First-principles data

Task: estimate the r2SCAN+SOC result for Li3MoO3F3 [R3] (+2% biaxial strain in the (0001) plane).
Answer: V/N 10.5 Å3/atom

Task: estimate the PBEsol+D3 result for BaSe2S [P-42_1m, #113] (remark: without LO-TO splitting).
Answer: highest-frequency Γ mode without LO–TO splitting 357 cm⁻¹

Task: estimate the r2SCAN+D4 result for Na3BaCa2P2Sb [Amm2] (remark: doubtful).
Answer: mean electronic dielectric constant ε_∞ 7.660 and long-wavelength index of refraction (isotropic average) 2.768

Q: What does PBEsol give for InCu4Ca [F-43m, #216]?
A: The density of states within about 0.2 eV of the Fermi energy is 0.478 states/eV per atom, the ħω_p (directional average) is 5.081 eV and the orientationally averaged ρλ figure of merit is 11.42 10⁻¹⁶ Ω m².

Q: What does HISS give for Cu10SnGe [C2/m] (at 1.5 GPa)?
A: The theoretical VBM–CBM gap is 0.00 eV.

Task: estimate the PET-OMat-S+D3(BJ) (machine-learned potential) result for In4PAsSb2 [R3m] (remark: without LO-TO splitting).
Answer: highest-frequency Γ mode without LO–TO splitting 289 cm⁻¹

Task: estimate the PBEsol result for Ba3P2O2Se6 [P-3m1, #164] (-1.5% biaxial strain in the (0001) plane).
Answer: strain-induced change in total energy 2.124 meV per atom and average in-plane stress (tensile positive) -0.884 GPa

Q: What does LDA give for SnNiMo [P6_3/mmc, #194] (remark: doubtful: it includes the strain energy of another functional's geometry)?
A: The ΔE_f is 0.03 eV atom⁻¹.